DFT results

Ti2PdN(11-20) surface [#194], slab thickness = 7.4 Å | PBEsol | E_vac − EF 3.58 eV
Y3Ir [Pnma], (100) surface, 3.6 Å film | LDA | E_vac − EF 2.31 eV
V3W3Mo2(0 1 0) surface [#71], slab thickness = 6.5 Å | HSE06 | E_vac − EF 4.91 eV
Nb4SbSe8(0 0 1) surface [#216], slab thickness = 10.6 Å | HISS | E_vac − EF 5.14 eV
SrCu3Ge2(1 0 0) surface [#12], slab thickness = 7.1 Å | r²SCAN+D3(BJ)+SOC | E_vac − EF 3.71 eV
Sr3NBi(11-20) surface [#194], slab thickness = 14.5 Å | N12 | E_vac − EF 2.07 eV
HfGe2 (hafnium digermanide) [#63], (1 0 0) surface plane, slab thickness = 5.7 Å | r2SCAN (remark: doubtful: the cell's symmetry or starting geometry may have kept it from a lower structure) | E_vac − EF 4.50 eV
TiRu2Pt2Al3(1 1 0) surface [#99], slab thickness = 10.9 Å | HSE06 | E_vac − EF 4.67 eV
Pd5Ag4 [I4/mmm], (100) surface, 12.6 Å film | HSE06 | E_vac − EF 4.57 eV
Pd5Se2(0 0 1) surface [#15], slab thickness = 10.9 Å | mBEEF | E_vac − EF 5.11 eV
ZrPd3(1 0 0) surface [#139], slab thickness = 4.0 Å | PBEsol | E_vac − EF 4.47 eV
La3Ni3Ge2, (001)-oriented slab, thickness: approx. 8 Å, indexing: ordered cell | r2SCAN | E_vac − EF 3.07 eV
blue gold (AuIn2), (3 1 1) surface plane, slab thickness = 7.9 Å | MGGAC | E_vac − EF 4.38 eV
Ti3V2C5, (010)-oriented slab, ca. 8 Å thick, outermost titanium exchanged for tantalum | HSE06 | E_vac − EF 3.63 eV
HfAg, (001)-oriented slab, ca. 13 Å thick, outermost hafnium exchanged for zirconium | PBEsol | E_vac − EF 4.12 eV
Fe3Ni8 [C2/m], (110) surface, 9.5 Å film | HSE12s | E_vac − EF 3.86 eV
BaScAs(1 0 1) surface [#129], slab thickness = 7.9 Å | r²SCAN+SOC | E_vac − EF 2.31 eV
Hf3Nb2C3N2(0 0 1) surface [#139], slab thickness = 11.3 Å | HSEsol | E_vac − EF 3.60 eV
Mg4In2N(1 1 0) surface [#141], slab thickness = 6.2 Å | HISS | E_vac − EF 3.82 eV
HfRhSi(1 0 0) surface [#62], slab thickness = 12.9 Å | r2SCAN | E_vac − EF 2.98 eV
Nb2RuAl3, (10-10)-oriented slab, about 13 Å thick, orientation given in the ordered crystal's axes, with germanium in place of the outermost aluminum | r2SCAN | E_vac − EF 4.02 eV
BaSr2In3, (101)-oriented slab, slab thickness ca. 8 Å, Miller indices {310} in the underlying cubic lattice, Ga substitution at the outermost In positions | r2SCAN | E_vac − EF 2.90 eV
CoPt4, (10-11)-oriented slab, slab thickness ca. 7 Å, Miller indices {733} in the underlying cubic lattice, Pd substitution at the outermost Pt positions | vdW-DF-cx | E_vac − EF 5.21 eV
ZrHgS2 [C2/c], (100) surface, 9.3 Å film | BLYP | E_vac − EF 4.46 eV
MgMo2Si2(1 0 0) surface [#127], slab thickness = 13.2 Å | TM | E_vac − EF 4.33 eV
SrCu2As2(1 0 0) surface [#129], slab thickness = 8.5 Å | optPBE-vdW | E_vac − EF 4.25 eV
TiAgZnIn(1 1 0) surface [#99], slab thickness = 6.3 Å | HSEsol | E_vac − EF 4.18 eV
InAuCuBi(11-20) surface [#156], slab thickness = 4.3 Å | rev-vdW-DF2 | E_vac − EF 4.60 eV
La3Rh2CuIn3(10-10) surface [#189], slab thickness = 19.5 Å | vdW-DF2 | E_vac − EF 3.16 eV
MgFe4Rh5(1 1 0) surface [#123], slab thickness = 4.2 Å | r2SCAN | E_vac − EF 4.57 eV
Zr2ZnC(0 0 1) surface [#63], slab thickness = 6.8 Å | AM05 | E_vac − EF 3.23 eV
Sc3Au2Cu(1 1 0) surface [#123], slab thickness = 9.4 Å | r2SCAN | E_vac − EF 3.65 eV